First-principles data

Compound & Theory & Remark & Result \\
\hline
Ni(CH$_{3}$N(CH$_{3}$)CH$_{2}$CHN(CH$_{3}$)CH$_{3}$)Cl$_{2}$* on Ni(111) & rev-vdW-DF2 & some starts fell apart, so it may be short-lived & minimum Ni-Ni bond length between adsorbate and surface 2.38 Å; minimum bond length from adsorbed-species carbon to surface nickel 2.11 Å; minimum bond length from adsorbed-species chlorine to surface nickel 2.24 Å; longest C–N bond in the adsorbed species 1.49 Å; internal C-C bond length of the adsorbate 1.53 Å; length of the Ni–N bond in the adsorbed state 2.08 Å \\
Ni(cyclo[CCHCHCHCH])(CH2CHCH2) adsorbed on Al/Ni-terminated NiAl(110) & rev-vdW-DF2 & - & minimum Ni-Ni bond length between adsorbate and surface 2.41 Å; minimum bond length from adsorbed-species nickel to surface aluminum 2.71 Å; minimum bond length from adsorbed-species carbon to surface nickel 2.03 Å; minimum bond length from adsorbed-species carbon to surface aluminum 2.24 Å; longest Ni–C bond in the adsorbed species 2.10 Å; maximum C-C bond length within the adsorbate 1.48 Å \\